DFT results

GGA-PBEsol run on Mg2NiAg (P4/mmm) finished: bulk modulus K = 83 GPa
PET-OMAD-S (machine-learned potential) run on HfGe (Fm-3m) finished: bulk modulus K = 121 GPa
SevenNet-0 (machine-learned potential) run on tetragonal Pt4Pd3Si (#139) finished: bulk modulus K = 194 GPa
MACE-MPA-0 (machine-learned potential) run on YLuH4 (P4/nmm), 2 + 2 superlattice finished: bulk modulus K = 96 GPa
GGA-PBEsol run on NaLiBe2P2 (P-3m1) finished: bulk modulus K = 55 GPa
GGA-PBEsol run on HfTaPdSb3 (I212121) finished: bulk modulus K = 128 GPa
PET-OMAD-S (machine-learned potential) run on cubic titanium mononitride (#221) finished: bulk modulus K = 210 GPa; vs expt.: TiN (Fm-3m): bulk modulus 292 GPa
GGA-PBEsol run on tetragonal CdSc3Ag2 (#123) finished: bulk modulus K = 86 GPa
MACE-MPA-0+D3(BJ) (machine-learned potential) run on monoclinic SrGa4Se7 (#15) finished: bulk modulus K = 30 GPa
GGA-PBEsol run on monoclinic Na2ZnPbSeS3 (#8) finished: bulk modulus K = 33 GPa
MACE-MPA-0 (machine-learned potential) run on hexagonal TaV2N3 (#186) (remark: doubtful: it relaxed to a cell whose proportions differ from the given one's by over 8%) finished: bulk modulus K = 202 GPa
HSE run on Ga3BN3As (P3m1) finished: bulk modulus K = 175 GPa
EAM (force field) run on tetragonal Ta4NiAl (#97) finished: bulk modulus K = 151 GPa
GGA-PBEsol run on monoclinic In2AlGa3As4P2 (#8) finished: bulk modulus K = 68 GPa
GGA-PBEsol run on BaLaSc2O6 (Fm-3m) finished: bulk modulus K = 148 GPa
GGA-PBEsol run on tetragonal ScRhIr2 (#123) finished: bulk modulus K = 252 GPa